Computed values

With PBEsol, we obtain for Cu on Co's site in CoSi (P213) (remark: not checked against measurements) a relative formation energy of Cu (most stable site = 0) under extreme Co-rich conditions, at which a native defect forms at no energy cost of 1.79 eV, a relative formation energy of Cu (most stable site = 0) under extreme Si-rich conditions, at which a native defect forms at no energy cost of 0.00 eV and an E_f − E_f,min for Cu sites at mid-range chemical potentials of 0.00 eV.
Calculations on Cu substituting for vanadium in VSi2 (P6222) with RPBE (remark: not checked against measurements) yield a relative formation energy of Cu (most stable site = 0) under extreme V-rich conditions, at which a native defect forms at no energy cost of 2.64 eV, a relative formation energy of Cu (most stable site = 0) under extreme Si-rich conditions, at which a native defect forms at no energy cost of 0.00 eV and an E_f − E_f,min for Cu sites at mid-range chemical potentials of 0.21 eV.
With RPBE, we obtain for Cu substituting for Ni in AlNi (Pm-3m) (remark: not checked against measurements) a relative formation energy of Cu (most stable site = 0) under extreme Ni-rich conditions, at which a native defect forms at no energy cost of 0.73 eV, a relative formation energy of Cu (most stable site = 0) under extreme Al-rich conditions, at which a native defect forms at no energy cost of 0.00 eV and an E_f − E_f,min for Cu sites at mid-range chemical potentials of 0.00 eV.
Calculations on interstitial Cu in CoSi2 (Fm-3m) with RPBE (remark: not checked against measurements) yield a relative formation energy of Cu (most stable site = 0) under extreme Co-rich conditions, at which a native defect forms at no energy cost of 0.29 eV, a relative formation energy of Cu (most stable site = 0) under extreme Si-rich conditions, at which a native defect forms at no energy cost of 1.20 eV and an E_f − E_f,min for Cu sites at mid-range chemical potentials of 0.75 eV.
With r2SCAN, we obtain for Cu substituting for Al in AlRu (Pm-3m) (remark: not checked against measurements) a relative formation energy of Cu (most stable site = 0) under extreme Ru-rich conditions, at which a native defect forms at no energy cost of 0.26 eV, a relative formation energy of Cu (most stable site = 0) under extreme Al-rich conditions, at which a native defect forms at no energy cost of 2.16 eV and an E_f − E_f,min for Cu sites at mid-range chemical potentials of 1.21 eV.
With r2SCAN, we obtain for Cu on Si's site in Mo3Si (Pm-3n) (remark: not checked against measurements) a relative formation energy of Cu (most stable site = 0) under extreme Mo-rich conditions, at which a native defect forms at no energy cost of 0.00 eV, a relative formation energy of Cu (most stable site = 0) under extreme Si-rich conditions, at which a native defect forms at no energy cost of 0.95 eV and an E_f − E_f,min for Cu sites at mid-range chemical potentials of 0.00 eV.
With r2SCAN, we obtain for Cu on Si's site in WSi2 (I4/mmm) (remark: not checked against measurements) a relative formation energy of Cu (most stable site = 0) under extreme W-rich conditions, at which a native defect forms at no energy cost of 0.00 eV, a relative formation energy of Cu (most stable site = 0) under extreme Si-rich conditions, at which a native defect forms at no energy cost of 2.37 eV and an E_f − E_f,min for Cu sites at mid-range chemical potentials of 0.00 eV.